First-principles data

According to r2SCAN+rVV10, a C atom (bonded to H, O and 2 C) of intact adsorbed iPrOH on clean CoSi2(111) surface with Si–Co–Si trilayer termination (0.91 nm⁻² coverage) has a r(C-H) of 1.09 Å, a r(C-O) of 1.50 Å, a carbon–carbon bond length of 1.51 Å and a perpendicular height above the outermost heavy atom of the adsorbate-free substrate of 2.7 Å.
According to r2SCAN+rVV10, a C atom (in C4H12NSi; bonded to 3 H and N; one of 2 alike) of reacted SiMe3(NMe2) (split into C4H12NSi (on Ir and O) and CH3 (on O)) on Ir(111)-(2×2)-O (θ = 1/4, fcc sites) (0.98 nm⁻² coverage) (remark: other products may be lower) has a r(C-H) of 1.09 Å, a r(C-N) of 1.49 Å and a perpendicular height above the outermost heavy atom of the adsorbate-free substrate of 1.7 Å.
According to r2SCAN+rVV10, a C atom (in C5H9N2, which has no bond to the surface; bonded to H, C and N; one of 2 alike) of reacted 1,3-dimethylimidazol-2-ylidene (turned into C5H9N2 (with H from the slab, with no bond to the surface)) on Si(100)-(2×1) slab with one OH at the same end of every dimer in a row and one H at the opposite end (0.85 nm⁻² coverage) (remark: other products may be lower) has a r(C-H) of 1.08 Å, a carbon–carbon bond length of 1.36 Å, a r(C-N) of 1.37 Å and a perpendicular height above the outermost heavy atom of the adsorbate-free substrate of 2.3 Å.
According to r2SCAN+rVV10, a C atom (in C12H15HfO; bonded to H, 2 C and Hf; one of 8 alike) of the adsorbed product of the step O-Hf(MeCp)2(OMe)* + H2O → O-Hf(MeCp)2(OH)* + MeOH (earlier: Hf(MeCp)2Me(OMe) binds at O-H and loses Me as CH4) on OH-terminated α-cristobalite SiO2(101) bearing 4.9 single Si–OH groups per square nanometer (0.61 nm⁻² coverage) (remark: the product may have lower forms) has a r(C-H) of 1.08 Å, a smallest bond length d(C–C) of 1.41 Å, a longest C–C bond of 1.42 Å, a r(C-Hf) of 2.51 Å and a perpendicular height above the outermost heavy atom of the adsorbate-free substrate of 3.6 Å.